DFT results

ScMgIrPt (space group P4mm)
functional: r²SCAN
formation energy: -0.99 eV atom⁻¹

Ga1 Ir1 V6 (space group Amm2)
functional: r²SCAN
V 3d projected DOS at the Fermi level (states/eV per V atom): 0.42
Ir 5d projected DOS at the Fermi level (states/eV per Ir atom): 0.17
Ga 4s projected DOS at the Fermi level (states/eV per Ga atom): 0.006
Ga 4p projected DOS at the Fermi level (states/eV per Ga atom): 0.039